Calculated properties

r2SCAN predicts that LaPtRhSb2 (space group P4/nmm) has an absolute local spin moment on Rh including SOC of 0.45 μ_B.
r2SCAN predicts that AgPd3 (space group Pm-3m) has a Vzz(Pd) of 2.42 ×10²¹ V/m², a η of the EFG at Pd of 0.00, a Pd quadrupolar coupling magnitude of 38.6 MHz, a Pd NQR frequency ν_NQR (highest line) of 11.6 MHz and a Vzz(Ag) of 0.00 ×10²¹ V/m².
r²SCAN+U predicts that F3K2MnO4S (space group P21/c) has an n-type DOS effective mass of 8.2 mₑ, a Nc at room temperature of 5.9e+20 per cm³, an energy distance to the next-lowest conduction band with the same spin orientation of 0.00 eV, an exchange splitting between the conduction band minima of the two spin channels of 0.08 eV, a mh* of 7.0 mₑ and a valence band DOS mass of 5.3 mₑ.
r2SCAN predicts that lithium tetracyanoborate (space group P-43m) has a Vzz(Li) of 0.00 ×10²¹ V/m², a Vzz(B) of 0.00 ×10²¹ V/m², a Vzz(C) of -4.75 ×10²¹ V/m², a η of the EFG at C of 0.00, a Vzz(N) of -8.33 ×10²¹ V/m² and a η of the EFG at N of 0.00.